{"compound": "Ag1 Au1 Pd1 Y1(1 0 0) surface", "space_group": "No. 119", "system": "slab thickness = 8.3 Å", "method": "MS1", "N(E) within ~0.2 eV of EF [states/eV per atom]": 0.571}